Calculated properties

amorphous-phase InGaZnO4, O atom (bonded to 2 In and 1 Ga at 1.84 to 2.12 Å), quenched, defect-free, sample ID 2 / r²SCAN (remark: such values missed their lab check; a learned potential made the glass) / C_Q (e²qQ/h) of ¹⁷O: 5.23 MHz / η_Q: 0.59
α-quartz SiO2(0001) with a geminal silanol density of 9.7 nm⁻², surface O atom (bonded to Si, and to Zr of the adsorbate; accepting an H bond from O; 0.3 Å above the adsorbate-free surface's top heavy atom) beside reacted Zr(NEtMe)4 (turned into C12H33N4Zr (with H from the slab, on O)), at a coverage of 0.70/nm² / HSE06 ΔSCF on r2SCAN+rVV10 geometries (remark: its lab check passed, but had no case like this; other products may be lower) / E_B(O 1s) (adsorbate-free surface E_vac = 0, calibrated to one experimental line): 536.07 eV / O 1s core-level shift with respect to the substrate line: -1.92 eV
ordered Hf0.5Zr0.5O2 (P21, #4), Ti_Zr center, atomically ordered alloy / DD-RSH-CAM / r_min(Ti–O), charge state q = +2: 1.84 Å / Ti off-site displacement, q = +2: 0.39 Å / r_min(Ti–O), charge state q = 0: 1.83 Å / Ti off-site displacement, q = 0: 0.17 Å / r_min(Ti–O), charge state q = -1: 2.02 Å / Ti off-site displacement, q = -1: 0.10 Å
a free-standing (111) film of 5 cation layers cut from cubic (Fm-3m) ZrO2, with 2 H2O taken up on each face per 45 Å² cell / PBEsol on r2SCAN+rVV10 geometries (remark: not checked against measurements; the film left that phase as it relaxed, and what it became depends on the search) / surface excess energy per unit area relative to the parent crystal and gaseous H2O at 0 K, averaged over both sides: 0.034 J/m2 / total energy referenced to the bulk monoclinic (P21/c) crystal and isolated H2O molecules at T = 0 K: 152.9 meV per cation
γ-indium monoselenide (R3m, #160), Mg_i center / DD-RSH-CAM / r_min(Mg–Se), charge state q = +2: 2.76 Å / r_min(Mg–Se), charge state q = +1: 2.71 Å
adsorbate-free (111) surface of CoSi2 with Si/Co/Si as its top three atomic layers, O atom (in CO; bonded to C) of reacted Mo(CO)6 (split into C5MoO5 (on Co and Si) and CO (on Co)), at a coverage of 0.91/nm² / r2SCAN ΔSCF on r2SCAN+rVV10 geometries (remark: its lab check passed, but had no case like this; other products may be lower) / O 1s XPS peak position on a Fermi-referenced binding-energy scale calibrated with one measured line: 531.93 eV
non-crystalline SiCN hydrogenated to 39 at.% H (cell formula Si36N22C28H54), reaction Si-N + NH3 → Si-NH2 + H-N of one molecule with one Si-N bond, at one 1.79 Å bond picked for a low product, with the attacked Si bonded to 4 N, and the leaving N to 3 Si at angles of 112° and 127° to the bond, before the molecule comes / r2SCAN+rVV10 (remark: the glass is a bond-switching model) / attacked-Si Bader charge: 3.08 e / net Bader charge on the departing N: -2.32 e
SiO2/GaN structure with polar interfaces, Ga atom (bonded to 3 N at 1.93 to 1.94 Å and 1 O at 1.94 Å; 0.9 Å into the GaN from the interface at the Ga face (0001) of GaN) in a stack / HSE (remark: one small model of the interface) / ground-state intrinsic atomic orbital (IAO) charge on the gallium atom: 0.96 e
P4mm PbTiO3(001) ferroelectric capacitor with SrO-terminated SrRuO3(001) top and bottom electrodes in short circuit, 17-cation-layer film, TiO2 termination, biaxial epitaxial strain of -2%, SrRuO3 (cubic perovskite) strained to the film lattice, abrupt monodomain model, polarization pointing from the first layer to the last / r2SCAN+rVV10 (remark: not checked against measurements) / layer-averaged cation Bader charge (cation layer 1): 2.29 e / layer-averaged cation Bader charge (cation layer 2): 1.44 e / layer-averaged cation Bader charge (cation layer 3): 2.30 e / layer-averaged cation Bader charge (cation layer 4): 1.44 e / layer-averaged cation Bader charge (cation layer 5): 2.30 e / layer-averaged cation Bader charge (cation layer 6): 1.44 e
clean Ge(001)-2×1, reaction As (adatom) + Ge (top layer) → As (top layer) + Ge (adatom) (incorporation of an adatom), 2.56 nm² cell / r2SCAN+rVV10 / mean As–host bond length (As as an adatom): 2.48 Å / average As–host bond length for As in the top layer: 2.50 Å
wurtzite InN (P63mc), interstitial Cr / DD-RSH-CAM (remark: an unsure finite-size correction; a lower state may be missing; less sure for a partly filled d or f shell; this method missed its lab check) / transition level ε(+3/+2) measured from the VBM: 0.66 eV / transition level ε(+3/+2) measured down from the CBM: 0.02 eV
wurtzite GaN (P63mc), Ru on Ga's site, net spin 0 μB at charge +1 and 1 μB at charge 0 / DD-r2SCAN (remark: such values missed their lab check) / emission linewidth at 0 K for hole capture by the 0 charge state: 0.45 eV
amorphous indium gallium zinc oxide with an atomic ratio of In:Ga:Zn = 4:1:1, O atom (bonded to 3 In; 3.80 Å from the defect) at an O vacancy holding two H (charge +2; as one H on metal and a hydroxyl; the missing O was bonded to 4 In; nearest metals In at 2.1 Å, In at 2.2 Å, In at 2.3 Å, In at 2.7 Å and In at 3.6 Å) / HSE06 on r2SCAN geometries (remark: such values missed their lab check; a learned potential made the glass; includes a lasting rearrangement of the glass) / C_Q (e²qQ/h) of ¹⁷O: 5.89 MHz
Si28B6P4O75 glass (a borophosphosilicate with Si, B and P in the atomic proportions 14:3:2), one Ar atom, at one cell's bottleneck, in a ring of 7 Si, 1 B and 8 O atoms, centred 1.64 Å from the nearest atom of the undisturbed glass, closest contact Ar to B 2.52 Å, at the transition state / r2SCAN+rVV10 (remark: the glass is a bond-switching model) / highest harmonic frequency from the guest-only partial Hessian: 260 cm-1 / 2nd highest harmonic frequency from the guest-only partial Hessian: 120 cm-1
isolated neutral F–Cu diatomic system, lowest state found, classical two-body scattering using the repulsive portion of V(R), COM collision energy / scalar-relativistic Hartree-Fock (remark: not checked against measurements) / σ_m at 100 eV: 2.34 Å² / σ_m at 300 eV: 1.33 Å² / σ_m at 1000 eV: 0.644 Å² / σ_m at 3000 eV: 0.297 Å²
bare Pt(111), one impact of a neutral 14.3 eV Xe atom, incident at 45° from the normal, on a line that passes 1.72 Å from Pt at the top and 1.99 Å from Pt at the top, slab at 0 K, depths below the host's highest atom, negative above it / r2SCAN molecular dynamics (remark: one trajectory, not a mean) / lattice kinetic energy of the slab at time 1.3 fs: 0.00 eV / lattice kinetic energy of the slab at time 16.5 fs: 0.00 eV / lattice kinetic energy of the slab at time 30.6 fs: 0.00 eV / lattice kinetic energy of the slab at time 44.8 fs: 0.00 eV / lattice kinetic energy of the slab at time 59 fs: 0.01 eV / lattice kinetic energy of the slab at time 73.9 fs: 0.21 eV
clean cobalt (0001) surface, bis(ethylcyclopentadienyl)ruthenium adsorbed on a full inhibitor layer of butanal (bound by butanal → C4H7O* + ½ H2; 6.1 per nm²), cell footprint 1.47 nm² / r2SCAN+rVV10 (remark: not checked against measurements) / non-dissociative adsorption energy (negative if bound): -0.51 eV
P42/nmc tetragonal HfO2, In on 6.25% of cation sites, compensating O vacancies on 1.56% of O sites, coherent with the (111) plane of the polar phase at +2% biaxial strain, in its own most stable orientation, one SQS supercell (Hf30In2O63) / r2SCAN+rVV10 (remark: not checked against measurements; the tetragonal cell is distorted, and is tetragonal only on average) / pseudocubic short-axis length: 5.079 Å / pseudocubic lattice parameter b_pc, with a_pc ≤ b_pc ≤ c_pc: 5.102 Å / length of the longest pseudocubic cell edge: 5.218 Å
•Ge≡Ge3 defect near the GeO2/Ge(001) interface in model 2, 0.2 Å into the Ge from interface 2, total charge 0, reaction: Ge• + H2 → Ge-H + H / r²SCAN (remark: one path at one site in one model; the released atom ends up bonded, not free; not checked against measurements) / initial-state energy on the reaction path, measured from the bare neutral dangling bond and isolated H2: 0.17 eV / relative energy of the transition state (zero: separated neutral dangling bond and H2 gas molecule): 1.59 eV / relative energy of the final state (zero: separated neutral dangling bond and H2 gas molecule): 0.32 eV / ΔE(∞), reactants and products each at infinite separation: 1.64 eV
the gas-phase dissociative ionization e⁻ + SbMe2(SMe) → SbMe(SMe) + CH3⁺ + 2 e⁻ / PBE0-D3(BJ)//ωB97X-D3(BJ) (remark: not checked against measurements) / thermodynamic threshold (T = 0 K): 12.34 eV
shandite-type Rh3Pb2Se2, r²SCAN geometry / r2SCAN + spin-orbit coupling + Boltzmann transport with a constant relaxation time (remark: the same calculation in r2SCAN missed its lab check on Hall coefficients for a constant mean free path; the mean Hall coefficient's sign depends on the scattering that is assumed) / ordinary Hall effect (OHE) coefficient in a weak a-axis magnetic field at 295 K (negative for electrons): 3.48 ×10⁻¹⁰ m³/C / ordinary Hall resistivity per unit field ρ_H/B at 295 K for weak B along c (negative for electron-like conduction): 7.17 ×10⁻¹⁰ m³/C / directional mean of the ordinary Hall coefficient for ω_cτ ≪ 1 at 295 K (R_H < 0 for electrons): 4.71 ×10⁻¹⁰ m³/C
one additional F atom incorporated in an amorphous Ti42Si8N50 matrix, in one cell, at the highest saddle of the easiest endless path, with nearby atoms Ti 1.97, Ti 2.01, N 2.15, N 2.25 Å away, without zero-point energy / PBEsol on rescaled r2SCAN geometries (remark: not checked against measurements; for H in metallic glasses such barriers are mostly above the measured ones; a learned potential made the glass) / per-atom activation energy of the permeation coefficient with F2 gas as the reference state: -1.38 eV / activation energy for diffusion: 3.06 eV
anation of aqueous [InCl3(H2O)3] by Cl⁻ to give [InCl4(H2O)2]⁻ and H2O / ωB97M-V/SMD//B3LYP-D4 with 12 explicit outer waters (remark: this method missed its lab check; the method's mean absolute error on like measurements is 1.8 log units) / log K for binding at 25 °C: 1.6 / standard Gibbs free energy change for the reaction at 25 °C: -9.2 kJ mol⁻¹
HfSiO4 (I41/amd), Y on Si's site / r²SCAN (remark: this charge state isn't settled) / yttrium Bader net charge at a total defect charge of +3: 2.15 e / yttrium Bader net charge at a total defect charge of +2: 2.17 e / yttrium Bader net charge at a total defect charge of -1: 2.15 e
amorphous In-Ga oxide (In:Ga = 1:1), O atom (neighbours In at 2.11 Å (which has 5 O), In at 2.21 Å (5 O), In at 2.21 Å (6 O), In at 2.34 Å (7 O); 2.97 Å from the defect) at an O vacancy holding two H (charge +1; as H2; the missing O was bonded to 1 In and 2 Ga; nearest metals Ga at 1.8 Å, In at 2.1 Å, Ga at 3.0 Å, Ga at 3.0 Å and Ga at 3.2 Å) / r²SCAN (remark: a learned potential made the glass; it may ionize in a larger cell; this form is never the stable one in HSE06) / s-channel spin population in the atom's projector augmented-wave sphere: 0.009 electrons / atomic p spin population (PAW sphere): 0.066 electrons
SiH3N(CH3)2(ads) → SiH2N(CH3)2(ads) + H(ads) on hexagonal MoSi2(10-11) (Si termination) / harmonic transition-state theory on rev-vdW-DF2 (remark: this method missed its lab check on barriers; the surface itself rearranges) / log10 of the site-normalized backward rate constant in s⁻¹ at unit coverages, 300 °C: -3.3
F_i defect in amorphous In-Ga-Zn oxide, cation ratio In:Ga:Zn = 5:1:6, site occupied as fluoride at defect charge -1, F shared by two Zn cations 1.98 and 2.02 Å away, electron chemical potential at the CBM, ½F2 reference state / DD-PBE0 (remark: a learned potential made the glass; not checked against measurements; one site in one model) / formation energy in charge state -1: -3.42 eV
W (Im-3m), free-standing 1.79 nm thick (110) film, 8 atomic layers, 300 K, current along [1-1-1] / r²SCAN (remark: not checked against measurements) / ballistic conductance per unit width for a Fermi level shift of -0.2 eV: 21.2 G₀/nm / ballistic conductance per unit width for a Fermi level shift of -0.1 eV: 22.1 G₀/nm / ballistic conductance per unit width for a Fermi level shift of +0.1 eV: 25.3 G₀/nm / ballistic conductance per unit width for a Fermi level shift of +0.2 eV: 27.3 G₀/nm
vitreous MgAl2O4, reaction Mg-O + H2O → Mg-OH + H-O of one molecule with one Mg-O bond, at one 2.14 Å bond picked for a low product, with the attacked Mg bonded to 5 O, and the leaving O to 2 Al and 2 Mg at angles of 106°, 116° and 130° to the bond / PBE0-D3(BJ) on r2SCAN+rVV10 geometries (remark: not checked against measurements; a learned potential made the glass; other bonds change too; the search is unsure in glasses with a metal; includes a lasting rearrangement of the glass) / encounter complex energy relative to the infinitely separated molecule and glass: -0.31 eV
the gas-phase dissociative electron attachment e⁻ + TaMeCl → TaMe + Cl⁻ / ωB97M-V//ωB97X-D3(BJ) (remark: not checked against measurements; a ground state's spin is unsure) / thermodynamic threshold (T = 0 K): 1.10 eV
amorphous In-Ga-Zn oxide (In:Ga:Zn = 2:1:1), O atom (of a hydroxyl; neighbours Zn at 1.97 Å (which has 4 O), Zn at 2.02 Å (4 O), In at 2.24 Å (6 O); H at 1.006 Å; 1.01 Å from the defect) at interstitial H (charge +1; as a hydroxyl; nearest metals Zn at 2.2 Å, Ga at 2.4 Å, Zn at 2.4 Å, In at 2.6 Å and In at 2.8 Å), 1 eV broadening, energy scale calibrated to ZnO's measured peak / r2SCAN with half a core hole (remark: such values missed their lab check; a learned potential made the glass) / X-ray absorption onset E_onset at the O K edge (0.25 Mb criterion): 534.08 eV / intensity-weighted mean energy of the O K-edge absorption (528–548 eV): 540.15 eV / energy of the absorption maximum in the single-peaked O K-edge spectrum: 540.2 eV
amorphous Al2O3 with 7.2×10¹⁴ OH/cm², 1,2,4-triazole adsorbed, cell footprint 1.11 nm² / transition-state theory on optB88-vdW//r2SCAN+rVV10 (remark: not checked against measurements; includes a surface proton's move; one patch of a glass that a learned potential made; the slab has a lower form) / Arrhenius E_a for molecular desorption at 250 °C: 1.45 eV / decadic logarithm of the molecular desorption rate constant in s⁻¹ at 150 °C: 0.6 / decadic logarithm of the molecular desorption rate constant in s⁻¹ at 250 °C: 4.0 / decadic logarithm of the molecular desorption rate constant in s⁻¹ at 350 °C: 6.2 / decadic logarithm of the molecular desorption rate constant in s⁻¹ at 450 °C: 7.8